Computed values

Calculations on K2CdCl4 (C2/m, #12) with DFT (PBEsol) yield an electron effective mass of 0.42 m_e.
With rev-vdW-DF2, we obtain for Sc2SSe2 (R3m, #160) an electron effective mass of 0.66 m_e.
With DFT (PBEsol), we obtain for ZnSc2SnO6 (R3) an electron effective mass of 0.44 m_e.
Calculations on C7H8S (P21, #4) (at 2 GPa) with r2SCAN+rVV10 yield an electron effective mass of 1.15 m_e.
With rev-vdW-DF2, we obtain for Sn4SiS4Se6 (P3m1, #156) (remark: doubtful: the gap is so narrow that the bands may be inverted) an electron effective mass of 0.49 m_e.
With rVV10, we obtain for CH8N4O4S (P-1, #2) (remark: doubtful) an electron effective mass of 5.02 m_e.
With r2SCAN+D3(BJ), we obtain for C16H10ZnN4S4 (C2) (+2% biaxial strain in the (010) plane) (remark: doubtful: the result may have an error that comes from the set-up or the analysis) an electron effective mass of 2.71 m_e.
With DFT (PBEsol), we obtain for chalcopyrite CuBSe2 (I-42d, #122) (at 12 GPa) an electron effective mass of 0.40 m_e.
Calculations on Hf2SnSSe5 (P3m1, #156) with r2SCAN+D3(BJ) yield an electron effective mass of 0.44 m_e.
Calculations on GaB2P2Sb (P3m1, #156) with WC yield an electron effective mass of 0.32 m_e.
With r2SCAN+D4, we obtain for C4H10N2O2 (Pnma, #62) (-0.8% biaxial strain in the (100) plane) an electron effective mass of 2.16 m_e.
With r2SCAN+rVV10, we obtain for CSe2 (Pa-3, #205) (at 1 GPa) an electron effective mass of 1.54 m_e.
With mBJ, we obtain for InGa4PSb4 (I-4, #82) an electron effective mass of 0.06 m_e.
Calculations on H5NCl2 (Imm2, #44) with r2SCAN+D3(BJ) yield an electron effective mass of 0.46 m_e.
Calculations on Sn2GeS6 (R-3, #148) (at 2 GPa) with rev-vdW-DF2 yield an electron effective mass of 0.33 m_e.
With DFT (PBEsol), we obtain for BeHgSiSe4 (I-4, #82) an electron effective mass of 0.15 m_e.
With r2SCAN meta-GGA, we obtain for In3GaSe3S (Cm, #8) an electron effective mass of 0.15 m_e.
With r2SCAN+D3(BJ), we obtain for C7H6ClN3O4S2 (P1) (+1.5% biaxial strain in the (001) plane) (remark: doubtful: two programs disagree under rVV10) an electron effective mass of 4.60 m_e.
Calculations on Mg2NCl (R-3m, #166) with r2SCAN meta-GGA yield an electron effective mass of 0.26 m_e.
With r2SCAN+D3(BJ)-ATM, we obtain for C6H4F4Br2As2 (P-1, #2) an electron effective mass of 2.22 m_e.
With PBEsol+D3, we obtain for wurtzite CuH (+1.2% biaxial strain in the (0001) plane) an electron effective mass of 0.16 m_e.
Calculations on MoSeTe (P63mc, #186) with rev-vdW-DF2 yield an electron effective mass of 0.53 m_e.
With HSE06 hybrid DFT, we obtain for Ba2SrSb2 (P-3m1, #164) an electron effective mass of 0.39 m_e.
Calculations on Ca2InSbO6 (R3, #146) with HSE06 hybrid DFT yield an electron effective mass of 0.38 m_e.
With DFT (PBEsol), we obtain for Zn3WN4 (I-42m, #121) an electron effective mass of 0.65 m_e.
With TASK, we obtain for TeSe3O (P1, #1) (+3% biaxial strain in the (001) plane, other dimensions held) (remark: doubtful) an electron effective mass of 1.17 m_e.
With r2SCAN meta-GGA, we obtain for HgTl2PbBr4 (C2/m, #12) (-1.5% biaxial strain in the (100) plane, other dimensions held) an electron effective mass of 0.33 m_e.
Calculations on C32H30O8S2 (P-1, #2) with HSE06+D3(BJ) (remark: doubtful: the k-points may have missed a band edge, or a crossing of bands) yield an electron effective mass of 3.90 m_e.
Calculations on CaAl2SiO6 (Cc, #9) with r2SCAN meta-GGA yield an electron effective mass of 0.44 m_e.
Calculations on Sn2ZnO3 (P21/m, #11) with rev-vdW-DF2 yield an electron effective mass of 1.26 m_e.
Calculations on RbMg3CdP3 (Pmm2, #25) with HSE06 hybrid DFT yield an electron effective mass of 0.37 m_e.
With DFT (PBEsol), we obtain for CsMnBr3 (Pm-3m) (on the lattice of CsMnCl3) (remark: doubtful) an electron effective mass of 4.42 m_e.